First-principles data

Within r2SCAN+rVV10, Cu(110) (Fm-3m)/Ge2ON2(110) (Cmc2_1) (remark: this method failed a lab check: work of separation) is found to have an ideal work of separation (W_sep) of 1.93 J m-2.

Li(100) (Im-3m)/Pt3Te4(0001) (R-3m) was studied in r2SCAN+rVV10, where its ideal work of separation (W_sep) equals 1.53 J m-2, its d_min (film–substrate) equals 2.48 Å and its CPD equals -1.76 eV.

Within r2SCAN+rVV10, BaMgF4(010) (Cmc2_1)/CuGaS2(101) (I-42d) is found to have an ideal work of separation (W_sep) of 0.379 J m-2, a d_min (film–substrate) of 1.99 Å and an interface dipole potential of -0.727 eV.

V(110) (Im-3m)/ZrO2(210) (Pca2_1), lattice match 2 was studied in r2SCAN+rVV10 (remark: this method failed a lab check: work of separation), where its ideal work of separation (W_sep) equals 2.17 J m-2.

P63/mmc Ti(0001) on I4/mmm In(101) was studied in r2SCAN+rVV10, where its ideal work of separation (W_sep) equals 2.63 J m-2, its d_min (film–substrate) equals 2.69 Å and its CPD equals 0.670 eV.

Within r2SCAN+rVV10, AgGaS2(110) (I-42d)/CaF2(110) (Fm-3m) is found to have an ideal work of separation (W_sep) of 0.549 J m-2, a d_min (film–substrate) of 1.87 Å and an interface dipole potential of 2.44 eV.

ZrGe2(010) (Cmcm)/InS(010) (Pnnm) was studied in r2SCAN+rVV10 (remark: this method failed a lab check: work of separation), where its ideal work of separation (W_sep) equals 2.11 J m-2.

FeBO3(0001) (R-3c)/Na2Te(111) (Fm-3m) was studied in r2SCAN+rVV10, where its ideal work of separation (W_sep) equals 0.540 J m-2, its d_min (film–substrate) equals 2.30 Å and its interface dipole potential equals 1.97 eV.

InSe(0001) (P6_3/mmc)/InP(111)B (F-43m) was studied in r2SCAN+rVV10, where its ideal work of separation (W_sep) equals 0.350 J m-2, its d_min (film–substrate) equals 2.68 Å and its interface dipole potential equals -0.270 eV.

Within r2SCAN+rVV10, SrS2(001) (I4/mcm)/MoTe2(0001) (P6_3/mmc) is found to have an ideal work of separation (W_sep) of 0.258 J m-2, a d_min (film–substrate) of 3.46 Å and an interface dipole potential of 0.184 eV.

Within r2SCAN+rVV10, Ir(110) (Fm-3m)/VIr3(110) (Pm-3m), lattice match 2 is found to have an ideal work of separation (W_sep) of 7.48 J m-2, a d_min (film–substrate) of 2.67 Å and a CPD of 0.814 eV.

Within r2SCAN+rVV10, HoAs(100) (Fm-3m)/BaSrTi2O6(110) (I4mm) [perovskite (100)] (remark: this method failed a lab check: work of separation) is found to have an ideal work of separation (W_sep) of 2.03 J m-2.

NbN(100) (Fm-3m)/Rb2HgO2(001) (I4/mmm) was studied in r2SCAN+rVV10 (remark: this method failed a lab check: work of separation), where its ideal work of separation (W_sep) equals 0.323 J m-2.

YPt2(100) (Fd-3m)/Au(100) (Fm-3m), lattice match 3 was studied in r2SCAN+rVV10, where its ideal work of separation (W_sep) equals 3.27 J m-2, its d_min (film–substrate) equals 2.74 Å and its CPD equals -2.05 eV.

TiRu(111) (Pm-3m)/AgScSe2(0001) (P-3m1), lattice match 2 was studied in r2SCAN+rVV10 (remark: this method failed a lab check: work of separation), where its ideal work of separation (W_sep) equals 2.33 J m-2.

Within r2SCAN+rVV10, BaCu2S2(001) (Pnma)/CaHCl(001) (P4/nmm) is found to have an ideal work of separation (W_sep) of 0.341 J m-2, a d_min (film–substrate) of 3.09 Å and an interface dipole potential of -0.310 eV.

BaMoO4(001) (I4_1/a)/LiF(100) (Fm-3m) was studied in r2SCAN+rVV10, where its ideal work of separation (W_sep) equals 0.459 J m-2, its d_min (film–substrate) equals 2.16 Å and its interface dipole potential equals 0.157 eV.

Within r2SCAN+rVV10, Pm-3m SrTiO3(100) on I-4 Cu2ZnSnS4(001), fit 2 is found to have an ideal work of separation (W_sep) of 1.33 J m-2, a d_min (film–substrate) of 2.00 Å and an interface dipole potential of -0.187 eV.

LaCuO2(01-12) (R-3m)/WS2(0001) (P6_3/mmc) was studied in r2SCAN+rVV10, where its ideal work of separation (W_sep) equals 0.427 J m-2, its d_min (film–substrate) equals 2.98 Å and its interface dipole potential equals -0.313 eV.

CsICl2(01-12) (R-3m)/Si(110) (Fd-3m) was studied in r2SCAN+rVV10, where its ideal work of separation (W_sep) equals 1.42 J m-2, its d_min (film–substrate) equals 2.07 Å and its interface dipole potential equals 1.39 eV.

Co2B(211) (I4/mcm)/Cu(110) (Fm-3m), lattice match 3 was studied in r2SCAN+rVV10, where its ideal work of separation (W_sep) equals 3.44 J m-2, its d_min (film–substrate) equals 2.05 Å and its CPD equals 0.380 eV.

Fe2B(001) (I4/mcm)/TbZn(110) (Pm-3m), lattice match 2 was studied in r2SCAN+rVV10, where its ideal work of separation (W_sep) equals 3.37 J m-2, its d_min (film–substrate) equals 2.15 Å and its CPD equals 1.78 eV.

Within r2SCAN+rVV10, HfW2(100) (Fd-3m)/MnSe(100) (Fm-3m) (remark: this method failed a lab check: work of separation) is found to have an ideal work of separation (W_sep) of 3.19 J m-2.

Within r2SCAN+rVV10, Pnma Co2Si(001) on Fd-3m LaRu2(111) is found to have an ideal work of separation (W_sep) of 2.99 J m-2, a d_min (film–substrate) of 2.41 Å and a CPD of 1.94 eV.

Within r2SCAN+rVV10, P63/m Si3N4(0001) on Fd-3m Si(111) is found to have an ideal work of separation (W_sep) of 2.80 J m-2, a d_min (film–substrate) of 1.78 Å and an interface dipole potential of -0.429 eV.

Within r2SCAN+rVV10, Pm-3m CsPbF3(100) on I4/mmm Ca4Sb2O(001) is found to have an ideal work of separation (W_sep) of 0.826 J m-2, a d_min (film–substrate) of 2.29 Å and an interface dipole potential of -2.93 eV.

YNiSb(110) (F-43m)/ZnSnO3(11-20) (R3c) was studied in r2SCAN+rVV10, where its ideal work of separation (W_sep) equals 2.32 J m-2, its d_min (film–substrate) equals 1.98 Å and its interface dipole potential equals -1.44 eV.

AgAlS2(101) (I-42d)/SrTiO3(110) (Pm-3m) was studied in r2SCAN+rVV10, where its ideal work of separation (W_sep) equals 0.796 J m-2, its d_min (film–substrate) equals 1.74 Å and its interface dipole potential equals 0.920 eV.

Within r2SCAN+rVV10, Ta5Ge3(101) (I4/mcm)/Hf2S(10-10) (P6_3/mmc) is found to have an ideal work of separation (W_sep) of 2.93 J m-2, a d_min (film–substrate) of 2.40 Å and a CPD of -0.272 eV.

Within r2SCAN+rVV10, TiS3(001) (P2_1/m)/KI(100) (Fm-3m) is found to have an ideal work of separation (W_sep) of 0.232 J m-2, a d_min (film–substrate) of 3.45 Å and an interface dipole potential of 0.0966 eV.

In4Se3(010) (Pnnm)/AlInAs2(100) (P-4m2) [zincblende (110)] was studied in r2SCAN+rVV10, where its ideal work of separation (W_sep) equals 0.631 J m-2, its d_min (film–substrate) equals 2.43 Å and its interface dipole potential equals -0.461 eV.

C2/c BiO2(111) on Pmn21 Ag3AsS4(010) was studied in r2SCAN+rVV10, where its ideal work of separation (W_sep) equals 0.805 J m-2, its d_min (film–substrate) equals 1.58 Å and its interface dipole potential equals 0.686 eV.